DFT results

Formula & System & Functional & Remark & Result \\
\hline
GeSe in the amorphous state & reaction Ge-Ge + NH3 → Ge-NH2 + H-Ge of one molecule with one Ge-Ge bond, avg. over 3 typical bond sites & r2SCAN on r2SCAN+rVV10 geometries & barely checked against measurements; a learned potential made the glass; probably about 0.2 eV too low, to judge by coupled cluster on molecules; many such bonds gave no path; at some sites the attacked bond doesn't fully break; at some sites it includes the molecule's move from another atom, where it may react more easily & E_TS − E(lowest state of the molecule beside the bond) 2.00 eV \\
Ir(111) with 1.0 Cl per nm² on its terrace & etch step *IrCl2 + *Cl → IrCl3(g) (the Ir is an adatom, and takes Cl from the terrace), 1.02 nm² cell & rev-vdW-DF2//r2SCAN+rVV10 & not checked against measurements; a lower path may exist; a structure isn't fully relaxed; other bonds change too & E_act 0.36 eV \\
hydroxylated α-cristobalite SiO2(101) (4.9 OH/nm², single silanols) & etch step (*O)SiF(CH3)2 + HF(g) → *OH + SiF2(CH3)2(g) (HF breaking the last Si-O back bond), A_cell = 1.63 nm² & RPBE//r2SCAN+rVV10 & r2SCAN+rVV10 missed its lab check on barriers & energy barrier from the adsorbed reactants to the transition state 1.15 eV; transition state energy E_TS referenced to the free reactants 0.93 eV; E_a,rev (from adsorbed products) 1.21 eV \\
β-Si3N4(0001) surface with 6.0 NH2/nm² and 6.0 NH/nm² & reaction N-H* + AlMeCl2 → N-AlCl2* + CH4 (first ligand exchange), A_cell = 1.50 nm² & rev-vdW-DF2//r2SCAN+rVV10 & r2SCAN+rVV10 missed its lab check on barriers & E_a (from the adsorbed state) 1.53 eV; transition state energy E_TS referenced to the non-interacting reactants -0.38 eV; activation barrier for the reverse reaction, starting from the adsorbed products 1.02 eV \\
otherwise clean GaN(10-10) surface & reaction N2H4(g) + H* → N2H3* + H2(g) (exchange with a surface group; the molecule's H atom bonds to the surface group's H atom, and the rest of the molecule stays on the surface) at a surface Ga atom, in-plane supercell area 1.32 nm² & rev-vdW-DF2//r2SCAN+rVV10 & not checked against measurements & activation barrier from the adsorbed state 1.86 eV; relative energy of the transition state (zero = separated reactants) -0.16 eV; E_a,rev (from adsorbed products) 0.48 eV \\
H/Ge(100)-(2×1) with H-Ge-Ge-H dimers & etch step (*Ge)2(*GeH)Ge• + CF4(g) → (*Ge)2(*GeH)GeF + CF3(g) (the dangling bond taking F from CF4), A_cell = 1.28 nm² & RPBE//r2SCAN+rVV10 & r2SCAN+rVV10 missed its lab check on barriers; semilocal DFT tends to lower or remove radicals' barriers & energy barrier from the adsorbed reactants to the transition state 1.19 eV; transition state energy E_TS referenced to the free reactants 1.36 eV; E_a,rev (from adsorbed products) 0.51 eV; overall energy barrier (largest increase from any state to a subsequent one, including desorption) 1.36 eV \\
otherwise clean AlN(10-10) & reaction SiH2Cl2(g) + NH2* → NH(SiH2Cl)* + HCl(g) (exchange with a surface group; the two bonds swap partners) at a surface Al atom, a neighbouring N bears H, 1.23 nm² cell & rev-vdW-DF2//r2SCAN+rVV10 & not checked against measurements; no saddle was found; the reference surface relaxed to a lower form; the surface rearranged as it relaxed & E_a (from the adsorbed state) 3.09 eV \\
hydroxylated anatase TiO2(001) with 4.7 terminal OH/nm² & reaction O-H* + TiF4 → O-TiF3* + HF (first ligand exchange), in-plane supercell area 1.28 nm² & r2SCAN+rVV10 & this method missed its lab check on barriers; the saddle covers only part of the step & activation barrier from the adsorbed state 0.50 eV; relative energy of the transition state (zero = separated reactants) -0.63 eV; E_a,rev (from adsorbed products) 0.09 eV; overall energy barrier including desorption (largest rise from any state to a later one) 0.87 eV \\
hydroxylated wurtzite ZnO(0001) with 5.6 bridging OH/nm² & reaction O-H* + In(acac)3 → O-In(acac)2* + Hacac (first ligand exchange), in-plane supercell area 1.08 nm² & rev-vdW-DF2//r2SCAN+rVV10 & r2SCAN+rVV10 missed its lab check on barriers; a higher saddle may lie on the way; crowded by its periodic images; the polar slab has an unscreened field & activation barrier from the adsorbed state 0.85 eV; relative energy of the transition state (zero = separated reactants) -1.33 eV; E_a,rev (from adsorbed products) 0.14 eV \\
Si(100)-2×1 fully terminated by H–Si–Si–H dimers & reaction Si-H* + AlEt3 → Si-Et* + AlHEt2 (ligand's swap with surface hydrogen), A_cell = 1.18 nm² & r2SCAN+rVV10 & not checked against measurements & E_a (from the adsorbed state) 0.90 eV; transition state energy E_TS referenced to the non-interacting reactants 0.23 eV; activation barrier for the reverse reaction, starting from the adsorbed products 0.87 eV; overall energy barrier including desorption (largest rise from any state to a subsequent one) 0.90 eV \\
GeO2 in the amorphous state & reaction Ge-O + CH3OH → Ge-OCH3 + H-O of one molecule with one Ge-O bond, single 1.77 Å bond picked for low TS energy, attacked Ge 4-fold coordinated by O, leaving O 2-fold coordinated by Ge, bond angle at that O 124° & r2SCAN on r2SCAN+rVV10 geometries & barely checked against measurements; a learned potential made the glass; other bonds change too; probably about 0.2 eV too low, to judge by coupled cluster on molecules; includes the molecule's move from another atom, where it may react more easily & E_TS − E(lowest state of the molecule beside the bond) 0.80 eV \\
pristine monoclinic ZrO2(001) & etch step CF4(g) → CF3 (on 1 O and 1 Zr) + F (on 2 Zr) (CF4 breaking its C-F bond), A_cell = 1.07 nm² & RPBE//r2SCAN+rVV10 & not checked against measurements; the surface is metastable, as it has a lower form & energy barrier from the adsorbed reactants to the transition state 1.84 eV; transition state energy E_TS referenced to the free reactants 2.12 eV; reverse barrier 3.91 eV; overall energy barrier (largest rise from any state to a later one) 2.12 eV \\
Si0.5Ge0.5(100)-(2×1), with one H on each dimer atom & etch step (*Ge)(*Si)Ge(OH)2 + H2O(g) → (*Ge)Ge(OH)3 + *SiH (H2O breaking the Ge-Si back bond; once the site has reacted with 1 H2O), at the Ge that starts bonded to O at 1.79, O at 1.80, Si at 2.40 and Ge at 2.44 Å, whose 2.40 Å bond breaks, 1.22 nm² cell & RPBE//r2SCAN+rVV10 & r2SCAN+rVV10 missed its lab check on barriers; one random arrangement of the alloy & energy barrier from the adsorbed reactants to the transition state 1.67 eV; transition state energy E_TS referenced to the free reactants 1.48 eV; reverse barrier 1.04 eV \\
otherwise hydrogen-terminated diamond (110) & reaction C2H2(g) → C2H2* (addition to dangling bonds; one C atom bonds to the bare site) at a bare C atom, an adjacent carbon terminated by hydrogen, lateral cell area 1.07 nm² & rev-vdW-DF2//r2SCAN+rVV10 & r2SCAN+rVV10 missed its lab check on barriers & E_a (from the adsorbed state) 0.42 eV; transition state energy E_TS referenced to the non-interacting reactants 0.19 eV; reverse barrier 0.61 eV; overall energy barrier (largest rise from any state to a subsequent one) 0.42 eV \\
α-Al2O3(0001), chlorinated, 5.1 terminal Cl plus 5.1 bridging OH per nm² & reaction O-H* + SiH2(NEt2)2 → O-SiH2(NEt2)* + HNEt2 (first ligand exchange), in-plane supercell area 1.37 nm² & HSE06-D3(BJ)//r2SCAN+rVV10 & r2SCAN+rVV10 missed its lab check on barriers & energy barrier measured from an intermediate 2.08 eV; relative energy of the transition state (zero = separated reactants) 0.28 eV; E_b,rev from an intermediate state 2.32 eV \\
hydroxylated rutile SnO2(110) with 4.7 terminal OH and 4.7 μ-OH per nm² & reaction O-Sn(NMe2)3* + O3 → O-Sn(NMe2)2(NMeCH2-OOOH)* (oxidant's insertion; following O-H* + Sn(NMe2)4 → O-Sn(NMe2)3* + HNMe2; the grafted Sn is bonded to one O and one OH of the surface), in-plane supercell area 1.29 nm² & rev-vdW-DF2//r2SCAN+rVV10 & not checked against measurements; one determinant describes ozone poorly; sensitive to the slab's thickness; the starting surface has a lower form & energy barrier measured from an intermediate 0.31 eV; relative energy of the transition state (zero = separated reactants) -0.69 eV; reverse barrier (largest rise from a minimum to a saddle) 1.82 eV \\